At the DD-r2SCAN level, O-site N in o-hafnia in Pca21, orthorhombic (O site with Hf coordination number 3 and average bond distance 2.10 Å, supercell moment 0 μB for charge +3, 1 μB for charge +2) (remark: it has rearranged away from the named sites; a lower electronic state was found; such values missed their lab check) shows an E_em for electron capture at q = +3 (vertical, if radiative) of 0.97 eV and a vertical absorption energy for exciting a valence band electron to the defect at charge +3 of 5.91 eV.

At the HSE06 hybrid DFT level, O-site C in monoclinic zirconium dioxide in P21/c, monoclinic (O site with Zr coordination number 4 and average bond distance 2.21 Å, supercell moment 1 μB for charge -1, 0 μB for charge -2) (remark: one charge is never the lowest (negative U); the host also self-traps holes; such energies were too low in their lab check) shows a vertical emission energy for radiative hole capture at charge state -2 of 1.86 eV and a vertical absorption energy for exciting a valence band electron to the defect at charge -1 of 3.73 eV.